{"compound": "ordered Mo0.5W0.5S2", "system": "ultrathin sheet, +6% biaxial strain in its plane", "method": "r²SCAN", "E_vac − E_VBM [eV]": 5.66}
{"compound": "PtSn2S2Se4", "system": "ultrathin sheet", "method": "PBEsol", "E_vac − E_VBM [eV]": 5.69}